Calculated properties

ordered In0.6Ga0.4P (C2), selenium substituting for phosphorus (site 1 of 3), substitution level 1/15 by r²SCAN -> substitution energy 0.7 eV
Mn1 Nb1 Pt14 (P4/mmm), palladium substituting for platinum (site 1 of 5), substitution level 1/28 by PET-OMat-S (machine-learned potential) -> substitution energy -0.2 eV
Nb2 Pd1 S6 (C2/m), molybdenum substituting for niobium, substitution level 1/6 by r²SCAN (remark: doubtful: it includes the strain energy of another functional's geometry) -> substitution energy 1.8 eV
HfSe3 (P21/m), Ge substituting for Se (site 1 of 3), 1 in 24 by PET-OMat-S (machine-learned potential) (remark: doubtful: it includes the strain energy of another functional's geometry) -> substitution energy 1.6 eV
corundum-type Ti2O3 (R-3c), In substituting for Ti, 1 in 16 by r²SCAN -> substitution energy 4.4 eV
Mg2 Sn4 Sr1 (P-1), germanium substituting for tin (site 4 of 4), substitution level 1/16 by r2SCAN+SOC (remark: doubtful: it includes the strain energy of another functional's geometry) -> substitution energy 0.1 eV
Ag1 Bi2 F1 S3 (P21/m), arsenic substituting for sulfur (6-fold site), substitution level 1/12 by r2SCAN+D3(BJ)+SOC -> substitution energy 1.5 eV
Nb8 Ti1 (I4/mmm), tantalum substituting for niobium (next to 6 Nb and 2 Ti), substitution level 1/24 by GAM -> substitution energy 0.0 eV
Hf3STe5 (P3m1), Sb substituting for Te (site 5 of 5), 1 in 20 by r2SCAN+D3(BJ) -> substitution energy 1.6 eV
Ag1 O2 Sr1 (P4/mmm), nitrogen substituting for oxygen, substitution level 1/16 by HSE (remark: doubtful: it includes the strain energy of another functional's geometry) -> substitution energy 4.9 eV
chalcopyrite cadmium silicon diarsenide, germanium substituting for arsenic, substitution level 1/16 by HSE (remark: doubtful: it includes the strain energy of another functional's geometry) -> substitution energy 1.4 eV
Pd2 Ti1 (I4/mmm), sodium substituting for titanium, substitution level 1/9 by PET-OMAD-S (machine-learned potential) -> substitution energy 2.8 eV
Ga7 P4 Sb3 (Cm), arsenic substituting for antimony (site 1 of 3), substitution level 1/9 by OFR2 (remark: doubtful: it includes the strain energy of another functional's geometry) -> substitution energy -0.8 eV
magnesium aluminium oxide (I41/amd), bromine substituting for oxygen, substitution level 1/16 by r²SCAN (remark: doubtful) -> substitution energy 9.4 eV
Cd3ZnS2Te2 (Pm), As substituting for S (next to 4 Cd), 1 in 8 by GGA-PBEsol -> substitution energy 2.0 eV
cadmium tin diphosphide chalcopyrite, silver substituting for cadmium, substitution level 1/8 by HSE -> substitution energy 1.6 eV
Mn2AlB2 MAB phase (Cmmm), W substituting for Mn, 1 in 10 by MACE-MPA-0 (machine-learned potential) -> substitution energy 0.9 eV
Cu3Au-type Ni3In, manganese substituting for indium, substitution level 1/8 by MACE-MPA-0 (machine-learned potential) -> substitution energy -0.2 eV
Rh3 W1 (P63/mmc), titanium substituting for tungsten, substitution level 1/6 by r²SCAN -> substitution energy -1.9 eV
Co1 Fe1 Ni4 S8 (I-4m2), bismuth substituting for sulfur (next to 1 Co and 3 Ni), substitution level 1/16 by GGA-PBEsol -> substitution energy 1.3 eV
Ge1 Na1 O5 Sb1 (C2/c), gallium substituting for germanium, substitution level 1/6 by r²SCAN -> substitution energy 2.0 eV
Hg2 Se2 Te5 Zn5 (P1), bismuth substituting for mercury (next to 4 Te), substitution level 1/4 by PBEsol+D3(BJ) (remark: doubtful: it includes the strain energy of another functional's geometry) -> substitution energy 1.3 eV
ordered Sn0.25Si0.25Ge0.5 (P3m1), antimony substituting for tin (site 1 of 4), substitution level 1/12 by LDA (remark: doubtful: it includes the strain energy of another functional's geometry) -> substitution energy 0.7 eV
Cu3 Ti1 Zn4 (P4/mmm), palladium substituting for copper (site 3 of 3), substitution level 1/12 by r²SCAN -> substitution energy -0.6 eV
Al8 C3 N4 (R-3m), copper substituting for aluminum (next to 1 C and 3 N), substitution level 1/24 by r²SCAN -> substitution energy 4.9 eV
ordered Ta0.5Nb2.5Ir (P-4m2), hafnium substituting for niobium (site 2 of 2), substitution level 1/20 by BEEF-vdW (remark: doubtful: it includes the strain energy of another functional's geometry) -> substitution energy -0.2 eV
B2 Rh5 Sc2 Zn1 (P4/mbm), nitrogen substituting for boron, substitution level 1/8 by r²SCAN -> substitution energy 2.6 eV
Ag1 S2 Se1 Y4 (P2/m), tellurium substituting for sulfur (site 2 of 2), substitution level 1/8 by MS0 (remark: doubtful: it includes the strain energy of another functional's geometry) -> substitution energy 1.6 eV
PuRh2 (Fd-3m), Pd substituting for Rh, 1 in 16 by PET-OMat-S (machine-learned potential) -> substitution energy -0.1 eV
La2Au (Pnma), Ni substituting for Au, 1 in 8 by MACE-MPA-0 (machine-learned potential) -> substitution energy 1.1 eV
Co2Al5 (P63/mmc), Ge substituting for Al (next to 10 Al and 3 Co), 1 in 20 by PET-OMat-S (machine-learned potential) -> substitution energy 0.7 eV
PbFCl-type calcium hydride chloride, selenium substituting for chlorine, substitution level 1/16 by AM05 (remark: doubtful: it includes the strain energy of another functional's geometry) -> substitution energy 2.8 eV